Within r2SCAN+rVV10, Y2Bi2Te3 (space group R-3m) is found to have a net magnetization of 0.0 μ_B/atom.

TiNb$_2$MoC$_4$ (space group P3m1) was studied in r²SCAN, where its net magnetization equals 0.0 μ_B/atom.

MnTi$_6$TeO$_{16}$ (space group Cmmm) was studied in r2SCAN+U, where its net magnetization equals 0.0 μ_B/atom.

Bi$_8$O$_9$Se$_3$ (space group Imm2) was studied in PBEsol, where its net magnetization equals 0.0 μ_B/atom.

Within r2SCAN+rVV10, potassium hexafluorobromate (space group R-3m) is found to have a net magnetization of 0.0 μ_B/atom.

Within r²SCAN, LaFeSiH (space group P4/nmm) is found to have a net magnetization of 0.0 μ_B/atom.

K2FeF5 (space group C2/m) was studied in r2SCAN+U, where its net magnetization equals 0.0 μ_B/atom.

Within r2SCAN+U+rVV10, CsFeGeO$_4$ (space group P6$_3$) is found to have a net magnetization of 0.0 μ_B/atom.

Y$_2$CuTe$_3$I (space group P3m1) was studied in r2SCAN+rVV10, where its net magnetization equals 0.0 μ_B/atom.

Within HSE06, hafnium triiodide (space group P-62m) is found to have a net magnetization of 0.0 μ_B/atom.

Within r2SCAN+rVV10, Ag$_2$ReI$_6$ (space group P-62m) is found to have a net magnetization of 0.0 μ_B/atom.

Within r²SCAN, Mn$_3$Ir$_4$ (space group Immm) is found to have a net magnetization of 0.0 μ_B/atom.

ScTaFe$_4$ (space group F-43m) was studied in r²SCAN, where its net magnetization equals 1.2 μ_B/atom.

Within r2SCAN+rVV10, CBTSe (space group Ama2) is found to have a net magnetization of 0.0 μ_B/atom.

Within r2SCAN+rVV10, antiperovskite Ba$_3$SnO is found to have a net magnetization of 0.0 μ_B/atom.

KNiS$_2$ (space group I-42d) was studied in r²SCAN, where its net magnetization equals 0.0 μ_B/atom.

CuCo$_2$S$_3$ (space group Imm2) was studied in r²SCAN, where its net magnetization equals 0.0 μ_B/atom.

Within r2SCAN+rVV10, CsCuSe (space group R-3c) is found to have a net magnetization of 0.0 μ_B/atom.

Mg$_3$V$_2$B$_{10}$ (space group Cmmm) was studied in PBE, where its net magnetization equals 0.0 μ_B/atom.

(SeO$_2$)(Cl$_2$)$_2$ (space group Fdd2) was studied in r2SCAN+D4, where its net magnetization equals 0.0 μ_B/atom.

cobalt dioxide (space group Pna2$_1$) was studied in r2SCAN+U, where its net magnetization equals 0.0 μ_B/atom.

Within HSE06, KTaO3 (space group Pm-3m) is found to have a net magnetization of 0.0 μ_B/atom.

Within PBE, PbFCl-type strontium fluoroiodide is found to have a net magnetization of 0.0 μ_B/atom.

Within r2SCAN+U, Sr$_5$Co$_2$Fe$_2$O$_{11}$ (space group I4/mmm) is found to have a net magnetization of 0.0 μ_B/atom.

Ra2YPaO6 (space group I4/m) was studied in HSE06, where its net magnetization equals 0.0 μ_B/atom.

CrAs2O7 (space group C2/c) was studied in r2SCAN+U (remark: the magnetic order is undecided), where its net magnetization equals 0.2 μ_B/atom.

Within r2SCAN+U+rVV10, MnMoI6 (space group R3) is found to have a net magnetization of 0.9 μ_B/atom.

Within r2SCAN+rVV10, CaInAlTe$_4$ (space group I-4) is found to have a net magnetization of 0.0 μ_B/atom.

Within PBE, Na3WO4Cl (space group P4/nmm) is found to have a net magnetization of 0.0 μ_B/atom.

Within r²SCAN, MnRh2P (space group Fm-3m) (remark: the magnetic order is undecided) is found to have a net magnetization of 1.5 μ_B/atom.

Within r²SCAN, YPd$_2$Ge$_2$ (space group I4/mmm) is found to have a net magnetization of 0.0 μ_B/atom.

Within r²SCAN, LuCu3ZnS4 (space group Cc) is found to have a net magnetization of 0.0 μ_B/atom.